Computed values

Task: estimate the vdW-DF2 result for a Cu₂HfP₂(10-11) slab (P-3m1) (8.6 Å thick film).
Answer: vacuum work function 5.47 eV

Task: estimate the DFT-HSE06 result for the neutral point defect V_{Y} (next to 3 As, 1 S and 2 Te) in As₃S₂TeY₆ (C2/m) (supercell of 36 atoms).
Answer: D(E) averaged from about 0.4 eV below to about 0.4 eV above EF 0.246 states/eV per atom

Q: What does DFT-HSE06 give for a (110) film of K2CuO2 (about 11 Å thick (on the ordered crystal's own axes))?
A: The ionization potential is 4.68 eV.

Q: What does r2SCAN+D3(BJ) give for the point defect Cl_{S} (site 1 of 3) in HfS₃SnTe (P3m1) (substituted fraction x = 1/12)?
A: The substitutional energy is 0.26 eV.